Calculated properties

We ran r2SCAN on a Ga atom (bonded to 4 O; 3.75 Å from the defect) at an O vacancy holding one H (charge -1; as H on metal; the missing O was bonded to 2 Ga and 1 Zn; nearest metals Ga at 1.6 Å, Zn at 1.7 Å, Ga at 1.9 Å, Ga at 2.9 Å and Zn at 3.4 Å) in amorphous InGaZnO_x (In/Ga/Zn molar ratio 1/3/2) (remark: not checked against measurements; a learned potential made the glass; it may ionize in a larger cell; metals trap two of the electrons, and in HSE06 such forms are almost never as stable as charge +1; without the cell's charged background, about 0.2 eV higher per unit of positive charge; with the core hole its sign may differ) and found that its Ga 1s binding energy shift without final-state effects, relative to the Ga average in the defect-free film is 0.09 eV and its initial-state Ga 1s core-level shift (CLS) from the same atom's binding energy in the pristine structure is -0.01 eV.
When the gas-phase dissociative electron attachment e⁻ + MoOCl(OiPr) → MoCl(OiPr) + O⁻ is calculated with CCSD(T)//ωB97X-D3(BJ) (remark: not checked against measurements; some of this molecule's thresholds have a large triples correction), the minimum energy thermochemically required for the reaction at 0 K is 5.48 eV.